DFT results

Q: What does r2SCAN give for Y2Ni3RuP4 [P-4m2]?
A: The average Bader volume of Y is 13.9 Å3, the average Bader volume of Ni is 11.9 Å3, the average Bader volume of Ru is 16.7 Å3 and the average Bader volume of P is 16.3 Å3.

Q: What does r2SCAN+rVV10 give for La$_{8}$P$_{3}$SeS$_{4}$ [R-3m]?
A: The average Bader volume of La is 22.6 Å3, the average Bader volume of P is 31.6 Å3, the average Bader volume of Se is 31.8 Å3 and the average Bader volume of S is 29.2 Å3.